Calculated properties

Within DFT-r2SCAN, a Ga atom (bonded to 6 O; 3.67 Å from the defect) at an O vacancy holding one H (charge +1; as H on metal; the missing O was bonded to 1 In and 2 Ga; nearest metals Ga at 1.7 Å, Ga at 1.8 Å, In at 2.6 Å, Ga at 3.3 Å and In at 3.7 Å) in amorphous indium gallium oxide with an atomic In:Ga ratio of 1:5 (remark: not checked against measurements; a learned potential made the glass; without the cell's charged background, about 0.2 eV higher per unit of positive charge; with the core hole its sign may differ) is found to have an initial-state Ga 1s core-level binding energy shift relative to the Ga average in the defect-free film of -0.10 eV and an initial-state ΔBE(Ga 1s) vs. the same atom without the defect of 0.11 eV.
Within HSE06 ΔSCF, a Si atom (bonded to 3 O at 1.57 to 1.85 Å and 1 N at 1.79 Å; 2.2 Å from the defect's centre; 0.7 Å into the amorphous SiO2 from the interface) at an O vacancy (charge +2; 1.4 Å into the amorphous SiO2 from the interface) in a stack of SiO2-on-GaN heterostructure with (1-100) substrate orientation (remark: atoms' shifts narrowly missed their lab check; one small model of the interface; the frozen core made Si's shifts 12% too large in test molecules; not converged with the cell's size) is found to have a Si 2p BE shift vs. the same atom without the defect of 2.08 eV.